1. Li3La (Pm-3m): SCAN formation energy per atom 0.26 eV per atom
2. cubic Laves phase HfMo2, [110] axis strained uniaxially by +1%: TPSS computed band gap Eg 0.00 eV [experiment: unstrained HfMo2 (Laves): band gap = 0 eV (a metal, no gap)]
3. MgAg6Zn (P4/mmm): LAK DOS near EF (about ±0.2 eV) 0.249 states/eV per atom
4. Sn2S3Se (Ima2), +1% biaxial strain in the (001) plane: SevenNet-0 (machine-learned potential) volume per atom 25.7 Å3/atom